Simulation summary

Crystal & Theory & Plasmonic quality −ε1/ε2 at 633 nm & Reflectance at 633 nm [%] & Share of sunlight that a flat surface absorbs [%] \\
\hline
NiAs-type TeZr & r²SCAN+D4 & 0.00 & 51 & 45 \\